Computed values

r2SCAN+rVV10 gives HgCdTeSe in R3m a phonon mean free path at which the normalized cumulative κL reaches 0.5 (BTE with r2SCAN, T = 300 K) of 8.3 nm and a r2SCAN BTE 4ph share of heat-carrying phonon scattering at room temperature of 43.6 %.
r2SCAN+rVV10 predicts that ZrTeSe in P3m1, #156 has a phonon mean free path at which the normalized cumulative κL reaches 0.5 (BTE with r2SCAN, T = 300 K) of 53.6 nm and a r2SCAN BTE 4ph share of heat-carrying phonon scattering at room temperature of 5.4 %.